1. hydroxylated α-cristobalite SiO2(101) (single silanols, 4.9 OH/nm²), O atom (in C8H21HfN2O2; bonded to H and C; accepting 2 H bonds from O, donating an H bond to O) of the adsorbed product of the step O-Hf(NEtMe)3* + glycol → O-Hf(NEtMe)2(OCH2CH2OH)* + HNEtMe (earlier: Hf(NEtMe)4 binds at O-H and loses NEtMe as HNEtMe), at a coverage of 0.61/nm²: HSE06 ΔSCF on r²SCAN+rVV10 geometries (remark: its lab check passed, but had no case like this; the product may have lower forms) E_B(O 1s) (adsorbate-free surface E_vac = 0, calibrated to one experimental line) 539.10 eV, ΔE_B(O 1s) relative to the substrate line 1.15 eV
2. am-InGaZnO4, Ga atom (neighbours O at 1.83, 1.85, 1.86 and 1.88 Å; nearest metal Zn at 2.83 Å; 2.54 Å from the defect) at interstitial H (charge 0; as H on metal; nearest metals Zn at 1.8 Å, Ga at 2.5 Å, Ga at 2.6 Å, Ga at 2.8 Å and Zn at 2.9 Å): r²SCAN (remark: a learned potential made the glass; the structure isn't a minimum in HSE06; this form is never the stable one in HSE06) site-projected s spin magnetisation (PAW sphere) -0.002 electrons, spin-up minus spin-down p occupancy of the atom's PAW sphere -0.003 electrons, spin-up minus spin-down d occupation in the atom's PAW sphere 0.000 electrons
3. Ru–Sb pair (neutral atoms, isolated), lowest electronic state identified: scalar-relativistic r²SCAN E_HOMO at R = 0.8 Å -3.71 eV, E_HOMO at R = 0.9 Å -4.97 eV, E_HOMO at R = 1 Å -5.45 eV, E_HOMO at R = 1.1 Å -5.18 eV, E_HOMO at R = 1.2 Å -4.70 eV, E_HOMO at R = 1.3 Å -3.70 eV
4. zirconium film strained to the in-plane lattice constant of bare TiC(100): PBEsol (remark: the same calculation in r2SCAN+rVV10 missed its lab check on wetting) formation energy per atom of monolayer 1 relative to the unstrained bulk metal (negative = wetting) -0.16 eV, energy cost per atom of growing monolayer 2 from strain-free bulk metal -0.07 eV, energy cost per atom of growing monolayer 3 from strain-free bulk metal 0.04 eV, surface energy change Δγ at 1 ML, with the film metal referenced to its bulk -0.27 J m-2, energy released per atom on forming the first monolayer from free gas-phase atoms (positive if exothermic) 6.94 eV
5. amorphous oxide with a metal composition of In:Ga:Zn = 1:3:2, O atom (bonded to 1 In, 1 Ga and 1 Zn; 4.00 Å from the defect) at interstitial H (charge -1; as a hydroxyl; nearest metals Zn at 2.6 Å, Ga at 2.6 Å, Ga at 2.7 Å, In at 3.3 Å and In at 3.3 Å): LAK on r²SCAN geometries (remark: such values missed their lab check; a learned potential made the glass; metals trap two of the electrons, and in HSE06 such forms are almost never as stable as charge +1) C_Q (e²qQ/h) of ¹⁷O 4.35 MHz
6. β-silicon nitride [P63/m], Se on the N site, N sublattice position coordinated by 3 Si atoms, mean separation 1.74 Å, total spin magnetization 0 μB (charge state +1), 1 μB (charge state 0), metastable state of the 0 defect: DD-r²SCAN + one-dimensional multiphonon theory with HSE06 coupling (remark: one charge is never the lowest (negative U); from an extrapolated curve; near or past the s-wave limit, so it only shows fast capture; such values missed their lab check badly, and real capture can be far faster) direct multiphonon electron capture cross-section at room temperature, charge state +1 9.1e-13 cm²
7. clean TiN(100) slab, N atom (in C2H6N; bonded to 2 C, and to Ti of the surface) of the adsorbed product of the step SiMe3(NMe2) → SiMe3* + NMe2*, at a coverage of 0.86/nm²: RPBE ΔSCF on r²SCAN+rVV10 geometries (remark: its lab check passed, but had no case like this; the product may have lower forms; the hole is probably overscreened in this small cell) N 1s XPS peak position on a Fermi-referenced binding-energy scale calibrated with one measured line 397.94 eV, ΔE_B(N 1s) relative to the substrate line 0.72 eV
8. interstitial N at the metastable form of the coincidence interface of C54 TiSi2(001) with N-terminated TiN(111), one solute atom per 1.38 nm², matched at 7:19 surface cells, rotated by 4.2°, TiN strained by -3.1% and -3.6%, with a the shortest axis and c the longest: PBEsol (remark: not checked against measurements; an idealized interface, with no sites tried inside the TiN; the clean interface may be only metastable) lowest segregation energy relative to an interstitial site in bulk TiSi2 (negative = favored) -1.65 eV
9. amorphous gallium-zinc oxide (2:1 Ga:Zn), O atom (bonded to 3 Ga at 1.89 to 1.96 Å), melt-quench model no. 2, without defects: LAK on r²SCAN geometries (remark: such values missed their lab check; a learned potential made the glass) C_Q (e²qQ/h) of ¹⁷O 4.16 MHz
10. clean (010) face of orthorhombic NiSi (Pnma, shortest axis b), C atom (bonded to 3 H and N; one of 2 alike) of intact adsorbed SiMe3(NMe2), at a coverage of 0.89/nm²: PBEsol ΔSCF on r²SCAN+rVV10 geometries (remark: not checked against measurements; the thin slab distorts; the surface is metastable, as it has a lower form) C 1s binding energy plus the adsorbate-free surface's work function, minus the 1s binding energy of C bonded to 3 H and one N in gas-phase Me3SiNMe2 -0.56 eV
11. zirconia (ZrO2) [P42/nmc], W on the Zr site: r²SCAN net atomic charge of W from Bader analysis, defect charge state +2 3.15 e, net atomic charge of W from Bader analysis, defect charge state +1 2.81 e, net atomic charge of W from Bader analysis, defect charge state 0 2.45 e, net atomic charge of W from Bader analysis, defect charge state -4 1.01 e
12. O-doped wurtzite Al0.75Sc0.25N with O on 12.5% of anion sites and charge-compensating vacancies on 4.17% of cation sites, stress-free, one Al34Sc12N42O6 SQS, homogeneous ferroelectric reversal along the path through the layered-hexagonal nonpolar reference: r²SCAN (remark: the same calculation in r2SCAN+rVV10 missed its lab check; real films switch at far lower fields) intrinsic coercive field from max. dE/dP along the path, forward switching 20.4 MV/cm, intrinsic switching field from the maximum slope of the energy path, backward 17.0 MV/cm
13. gas-phase ion-pair formation e⁻ + Fe(allyl)2 → Fe(allyl)⁺ + allyl⁻ + e⁻: PBE0-D3(BJ)//ωB97X-D3(BJ) (remark: not checked against measurements; a ground state's spin is unsure) 0 K thermochemical limit for the reaction 9.25 eV
14. gas-phase dissociative ionization e⁻ + AlH2(OtBu) → AlH2⁺ + OtBu + 2 e⁻: PBE0-D3(BJ)//ωB97X-D3(BJ) (remark: not checked against measurements) 0 K thermochemical limit for the reaction 11.95 eV
15. amorphous HfO2 with 6.7 OH per nm², band of the O-H stretch of OH bonded to two Hf (the 3rd highest in wavenumber of 3 such; one mode per cell), 1.2 nm² cell: PBEsol (remark: such values missed their lab check in r2SCAN+rVV10; one small patch, and a learned potential made the glass) ω_harm 3623 cm-1
16. diamond cubic silicon, substitutional Cl, most favourable atomic arrangement for each defect charge: HSE06 (remark: the spin is unsure; it may have changed its form) charge transition level ε(+1/0) relative to the VBM at -2% biaxial strain in the (001) plane, most favorable defect orientation 0.679 eV
17. OSG network (SiCOH) of composition Si30C10O55H30 with a third as many CH3 groups as silicon atoms, reaction Si-O + HCl → Si-Cl + H-O of one molecule with one Si-O bond, scissile bond 1.63 Å, one site picked for low product energy, Si reaction center bound to 3 O and 1 C, departing O bound to 2 Si at 151° from the scissile bond: r²SCAN+rVV10 (remark: barely checked against measurements; the glass is a bond-switching model; probably about 0.2 eV too low, to judge by coupled cluster on molecules) ΔE‡ (relative to the separated gas molecule and glass) 1.07 eV, activation energy relative to the molecule's lowest-energy state next to the bond 1.18 eV
18. AlN in non-crystalline form, reaction Al-N + H2 → Al-H + H-N of one molecule with one Al-N bond, single 2.09 Å bond chosen for low E_TS, 4 N around the attacked Al and 4 Al around the leaving N, whose other bonds make 107°, 107° and 130° with this one: r²SCAN+rVV10 (remark: this method missed its lab check on reaction energies; a learned potential made the glass; other bonds change too; the search is unsure in glasses with a metal; the molecule falls apart with no barrier) free energy change of the reaction at 25 °C with every gaseous species at 1 bar 0.57 eV, free energy change of the reaction at 400 °C with every gaseous species at 1 bar 1.09 eV, free energy change of the reaction at 900 °C with every gaseous species at 1 bar 1.79 eV
19. Fe–Cs pair (neutral atoms, isolated), lowest electronic state obtained, classical binary collision, repulsive part of the potential only, cesium on iron at rest, incident energy in the lab frame: scalar-relativistic r²SCAN (remark: not checked against measurements) nuclear stopping cross section at 338 eV 614 eV Å², nuclear stopping cross section at 1014 eV 1170 eV Å², nuclear stopping cross section at 3380 eV 2140 eV Å², nuclear stopping cross section at 10140 eV 3390 eV Å²
20. an isolated pair of neutral Ga and Ge atoms, lowest electronic state found, classical scattering by the repulsive part of the potential, by centre-of-mass energy: scalar-relativistic CCSD(T) (remark: not checked against measurements) momentum-transfer cross section at 100 eV 3.66 Å², momentum-transfer cross section at 300 eV 2.34 Å²
21. interstitial-type H defect near the boundary of non-crystalline Al2O3 on non-crystalline InGa3Zn2O8, z = 1.4 Å into a-InGa3Zn2O8 (z = 0 at interface 2), nearest bonded atoms 1 O at q = +1 and 2 Ga at q = -1: HSE06 (remark: one site in one model) net magnetic moment (spin only) in charge state -1 0.00 μB, nearest-neighbour distance of the H atom (H–Ga), q = -1 1.8 Å, partial charge of the hydrogen atom from intrinsic atomic orbitals, charge state -1 -0.23 e
22. bare cubic TaN(100), distorted, intact adsorbed MeOH, coverage 0.65 per nm²: r²SCAN on r²SCAN+rVV10 geometries (remark: the thin slab distorts; the surface is metastable, as it has a lower form) electron work function (EWF) with adsorbate 2.85 eV
23. amorphous Al2O3 with 7.2 OH per nm², reaction C4H11O3Si* + H* → C4H10 + H2O3Si* at a full inhibitor layer of butyltrihydroxysilane (bound by Si(nBu)(OH)3 + OH* → SiC4H11O3* + H2O; 3.6 per nm²), 1.11 nm² cell: r²SCAN+rVV10 (remark: one patch of a glass that a learned potential made; the slab has a lower form) d_TS(H–C) of the bond formed in the reaction 1.38 Å, Si–C separation at the saddle point for the bond that breaks 2.11 Å, O–H separation at the saddle point for the bond that breaks 1.26 Å, lower bound on the imaginary frequency of the transition state 1248 cm-1, ZPE contribution to the barrier height -0.13 eV
24. gaseous silicon tetrachloride (SiCl4), Si atom (bonded to 4 Cl), isolated, in vacuum: RPBE ΔSCF on r²SCAN+rVV10 geometries Si 2p3/2 core ionization energy (vacuum-level reference, calibrated using one measured peak) 109.91 eV, E_B(Si 2p3/2) − E_B(Si 2p3/2 of Si bonded to 4 H in gas-phase SiH4) 2.81 eV